Simulation summary

We ran r2SCAN meta-GGA on rhombohedral Sn2SbTe [No. 166] and found that its net magnetic moment μ is 0.00 μ_B/atom.